Zr2TiAl3 [P4/mmm, tetragonal], (110) surface, slab: large by DFT-r2SCAN -> adsorption energy of F by r2SCAN -1.993 eV
HfAl2Ge [I4/mmm, tetragonal], (112) surface by DFT-r2SCAN -> adsorption energy of F by r2SCAN -1.708 eV
NiPdSn2 [P21/m, monoclinic], (011) surface, slab: large by DFT-r2SCAN -> adsorption energy of F by r2SCAN -0.654 eV
Zr3SiN [Cmcm, orthorhombic], (130) surface by DFT-r2SCAN -> adsorption energy of F by r2SCAN -3.104 eV
Cu3Ti-type Cu3Sn, (100) surface, slab: large by DFT-r2SCAN -> adsorption energy of F by r2SCAN -0.341 eV
ordered Hf0.5Zr1.5N [P-3m1, trigonal], (20-21) surface by DFT-r2SCAN -> adsorption energy of F by r2SCAN -3.263 eV
Zr4BN2 [C2/m, monoclinic], (001) surface, slab: large by DFT-r2SCAN -> adsorption energy of F by r2SCAN -3.484 eV
Zr5Sn3O [P63/mcm, hexagonal], (10-10) surface, slab: large by DFT-r2SCAN -> adsorption energy of F by r2SCAN -2.418 eV
Ti4In3 [P63/m, hexagonal], (0001) surface by DFT-r2SCAN -> adsorption energy of F by r2SCAN -3.036 eV
GaTi3N2 [P63/mmc, hexagonal], (10-10) surface by DFT-r2SCAN -> adsorption energy of F by r2SCAN -2.044 eV
Ta4NiAl [P4/mcc, tetragonal], (211) surface by DFT-r2SCAN -> adsorption energy of F by r2SCAN -2.304 eV
Zr8C2O [C2/m], (001) surface by DFT-r2SCAN -> adsorption energy of F by r2SCAN -3.653 eV
InZr4N3 [P63/mmc, hexagonal] by DFT-r2SCAN (remark: −2.96 eV on another face) -> adsorption energy of F by r2SCAN -2.522 eV
Zr5C4O [R-3m, rhombohedral], (0001) surface by DFT-r2SCAN -> adsorption energy of F by r2SCAN -3.322 eV
Ti3Cu4 [I4/mmm, tetragonal], (001) surface by DFT-r2SCAN -> adsorption energy of F by r2SCAN -1.481 eV
Hf2TaRu5B2 [P4/mbm, tetragonal], (001) surface, slab: large by DFT-r2SCAN -> adsorption energy of F by r2SCAN -3.09 eV
TaW4 [R-3m, rhombohedral], slab: large by DFT-r2SCAN -> adsorption energy of F by r2SCAN -1.641 eV
ZrCoSi [Pnma, orthorhombic], (101) surface by DFT-r2SCAN -> adsorption energy of F by r2SCAN -2.29 eV
ε-Hf3N2, (01-15) surface by DFT-r2SCAN -> adsorption energy of F by r2SCAN -3.094 eV
UNiIr [Imma, orthorhombic], (110) surface by DFT-r2SCAN -> adsorption energy of F by r2SCAN -2.197 eV
Ta3Ru5B2 [P4/mbm, tetragonal], (100) surface by DFT-r2SCAN -> adsorption energy of F by r2SCAN -2.169 eV
HfZr3O [Pm-3m], (100) surface by DFT-r2SCAN -> adsorption energy of F by r2SCAN -2.787 eV
ScCo4Zn8 [I4/mmm, tetragonal], (110) surface, slab: large by DFT-r2SCAN -> adsorption energy of F by r2SCAN -1.515 eV
HfTiRe [P4/nmm, tetragonal], (110) surface, slab: large by DFT-r2SCAN -> adsorption energy of F by r2SCAN -2.644 eV
ζ-Cu10Sn3 [P63/m, hexagonal], (10-10) surface by DFT-r2SCAN -> adsorption energy of F by r2SCAN -0.416 eV
Zr2ZnAl3 [R-3m, rhombohedral] by DFT-r2SCAN -> adsorption energy of F by r2SCAN -2.081 eV
Er2Ni2In [Cmmm, orthorhombic], (010) surface by DFT-r2SCAN -> adsorption energy of F by r2SCAN -2.723 eV
Dy2Fe14Al3 [R-3m], (10-11) surface by DFT-r2SCAN -> adsorption energy of F by r2SCAN -2.336 eV
Li2Ta3N5 [C2/m, monoclinic], (010) surface by DFT-r2SCAN -> adsorption energy of F by r2SCAN -2.171 eV
TiTa2Mo [Immm], (010) surface by DFT-r2SCAN -> adsorption energy of F by r2SCAN -2.657 eV
Fe2MnAl [I4/mmm, tetragonal], (112) surface by DFT-r2SCAN -> adsorption energy of F by r2SCAN -1.347 eV
Ca2Pt2Al [C2/c, monoclinic] by DFT-r2SCAN -> adsorption energy of F by r2SCAN -2.756 eV